Crystal & System & Functional & Remark & Result \\
\hline
Y on the Hf sublattice at the 180° domain boundary on (110) in polar orthorhombic HfO2 (Pca2_1, No. 29) & with the tetragonal pattern reversed and the polar layers in register, charge -1, defect at (0, 0, 0) of the non-polar parent's cell, one defect per 73 Å² of wall & r2SCAN on r2SCAN+rVV10 geometries & not checked against measurements; uncorrected for its images' field, which can attract the wall & binding energy between defect and domain wall, E_b > 0 for attraction 0.050 eV; magnitude of the energy change of the defect from one domain to the other 0.001 eV \\
Sc in place of Al paired with a vacancy of N at the 180° domain wall on (11-20) in wurtzite AlN & the armchair inversion boundary, charge +1, defect at (0.333, 0.667, 0) and (-0.333, 0.333, 0) of the non-polar parent's cell, one defect per 107 Å² of wall & r2SCAN+rVV10 & not checked against measurements; uncorrected for its images' field, which can attract the wall & binding energy between defect and domain wall, E_b > 0 for attraction 0.294 eV; magnitude of the energy change of the defect from one domain to the other 0.000 eV \\
a vacancy of O at the 180° domain wall on (010) in polar orthorhombic (Pca21) HfO2 & with the tetragonal pattern kept and the polar layers in register, at -1% biaxial strain across the polar axis, charge +2, defect at (0.25, 0.75, 0.25) of the non-polar parent's cell, 3-fold O site, one defect per 53 Å² of wall & HSE06 on r2SCAN+rVV10 geometries & not checked against measurements; the wall slides freely from some places; the wall is held partway through a step, so it depends on the defects' spacing; uncorrected for its images' field, which can attract the wall & binding energy between defect and domain wall, E_b > 0 for attraction 0.578 eV \\
V_Al–O_N complex at the 180° (11-20) domain wall in wurtzite AlN & armchair inversion domain wall, net defect charge -2, positions (0.333, 0.667, 0) and (-0.333, 0.333, 0) in the non-polar parent unit cell, 107 Å² of wall per defect pair & LDA on r2SCAN+rVV10 geometries & not checked against measurements; uncorrected for its images' field, which can attract the wall & binding energy between defect and domain wall, E_b > 0 for attraction 0.430 eV; magnitude of the energy change of the defect from one domain to the other 0.000 eV \\
Mg_Al–O_N complex at the 180° domain wall lying in the (10-10) plane of wurtzite AlN & zigzag IDB*, q = 0, defect sites (0.333, 0.667, 0) and (-0.333, 0.333, 0) in the nonpolar parent cell, 1 defect per 93 Å² & HSE06 on r2SCAN+rVV10 geometries & not checked against measurements & binding energy between defect and domain wall, E_b > 0 for attraction 0.209 eV; magnitude of the energy change of the defect from one domain to the other 0.000 eV \\
Hf on the Zr sublattice at the 180° domain boundary on (110) in polar orthorhombic Hf0.5Zr0.5O2 (Pca2_1, No. 29) & with the tetragonal pattern reversed and the polar layers in register, cations ordered in planes that alternate along c, charge 0, defect at (0.5, 0, 0.5) of the non-polar parent's cell, one defect per 74 Å² of wall & PBEsol on r2SCAN+rVV10 geometries & not checked against measurements & binding energy between defect and domain wall, E_b > 0 for attraction 0.006 eV; magnitude of the energy change of the defect from one domain to the other 0.000 eV \\
Gd substituting for Al at the 180° domain wall on (21-30) in wurtzite AlN & stepped IDB* (a kink each 2½ cells), propagating through movement of those kinks, net defect charge 0, one defect in each 82 Å² of wall & r2SCAN+rVV10 & not checked against measurements; a deeper place may be missing & binding energy between defect and domain wall, E_b > 0 for attraction 0.058 eV \\
H on the O sublattice at the 180° domain boundary on (010) in polar orthorhombic HfO2 (Pca2_1, No. 29) & tetragonal mode preserved across the wall, polar layers in registry, charge state +1, defect at (0.25, 0.75, 0.25) in the nonpolar parent cell, 3-fold coordinated O site, one defect per 53 Å² of wall & PBEsol on r2SCAN+rVV10 geometries & not checked against measurements; uncorrected for its images' field, which can attract the wall & binding energy between defect and domain wall, E_b > 0 for attraction 0.041 eV; magnitude of the energy change of the defect from one domain to the other 0.006 eV \\
Al on the Hf sublattice paired with a missing O atom at the 180° ferroelectric domain wall on (100) in polar orthorhombic (Pca2₁) Hf0.5Zr0.5O2 & tetragonal distortion pattern reversed, polar layers aligned, cation layers alternating along c, charge state +1, defect pair at (0, 0, 0) and (0.25, -0.25, -0.25) in the nonpolar parent cell, 3-fold coordinated O site, wall area 51 Å² per pair & HSE06 on r2SCAN+rVV10 geometries & not checked against measurements; the defect partly reverses its neighbours; the defect changes its form as the wall passes; a layer can be half reversed, so the wall's places are only nominal; the wall slides freely from some places; the wall is held partway through a step, so it depends on the defects' spacing; uncorrected for its images' field, which can attract the wall & binding energy between defect and domain wall, E_b > 0 for attraction 1.242 eV \\
Lu substituting for Al at the 180° domain wall on (11-20) in wurtzite AlN & armchair IDB, charge state q = 0, defect coverage of 1 per 107 Å² of domain wall & HSE06 on r2SCAN+rVV10 geometries & not checked against measurements & binding energy between defect and domain wall, E_b > 0 for attraction 0.025 eV; magnitude of the energy change of the defect from one domain to the other 0.000 eV \\
La in place of Hf paired with a vacancy of O at the 180° domain wall on (010) in polar orthorhombic (Pca21) HfO2 & with the tetragonal pattern reversed and the polar layers in register, which is locally Pbca, charge +1, defect at (0, 0, 0) and (0.25, -0.25, 0.25) of the non-polar parent's cell, 3-fold O site, one defect per 53 Å² of wall & HSE06 on r2SCAN+rVV10 geometries & not checked against measurements; the defect's form is only metastable; uncorrected for its images' field, which can attract the wall & binding energy between defect and domain wall, E_b > 0 for attraction 0.063 eV; magnitude of the energy change of the defect from one domain to the other 0.002 eV \\
Al on the Zr sublattice at the 180° domain boundary on (100) in polar orthorhombic ZrO2 (Pca2_1, No. 29) & with the tetragonal pattern reversed and the polar layers in register, charge -1, defect at (0, 0, 0) of the non-polar parent's cell, one defect per 51 Å² of wall & PBEsol on r2SCAN+rVV10 geometries & not checked against measurements; the wall slides freely from some places; the wall is held partway through a step, so it depends on the defects' spacing; uncorrected for its images' field, which can attract the wall & binding energy between defect and domain wall, E_b > 0 for attraction 0.234 eV \\
Hf substituting for Al at the 180° domain wall on (10-10) in wurtzite AlN & zigzag IDB*, +2% biaxial strain perpendicular to c, q = +1, 93 Å² of wall per defect & PBEsol on r2SCAN+rVV10 geometries & not checked against measurements; uncorrected for its images' field, which can attract the wall & binding energy between defect and domain wall, E_b > 0 for attraction 0.074 eV; magnitude of the energy change of the defect from one domain to the other 0.000 eV \\
Nb on the Hf sublattice at the 180° domain boundary on (010) in polar orthorhombic HfO2 (Pca2_1, No. 29) & defect of charge +1 at (0, 0, 0) in paraelectric parent coordinates, one per 53 Å² of Pbca-like wall, tetragonal pattern inverted, polar layers unshifted & LDA on r2SCAN+rVV10 geometries & not checked against measurements; uncorrected for its images' field, which can attract the wall & binding energy between defect and domain wall, E_b > 0 for attraction -0.004 eV; magnitude of the energy change of the defect from one domain to the other 0.000 eV \\
In substituting for Al at the 180° domain wall on (10-10) in wurtzite AlN & zigzag inversion domain boundary (IDB*), charge state q = 0, one defect per 185 Å² of wall & PBEsol on r2SCAN+rVV10 geometries & not checked against measurements & binding energy between defect and domain wall, E_b > 0 for attraction 0.006 eV; magnitude of the energy change of the defect from one domain to the other 0.000 eV \\
N on the O sublattice at the 180° domain boundary on (010) in polar orthorhombic Hf0.5Zr0.5O2 (Pca2_1, No. 29) & charge state -1, 4-fold O site, defect position (0.25, 0.25, 0.25) in the cell of the nonpolar parent phase, alternating cation layers along c, tetragonal pattern and polar-layer registry preserved, 1 defect/53 Å² of wall & LDA on r2SCAN+rVV10 geometries & not checked against measurements; uncorrected for its images' field, which can attract the wall & binding energy between defect and domain wall, E_b > 0 for attraction 0.006 eV; magnitude of the energy change of the defect from one domain to the other 0.006 eV \\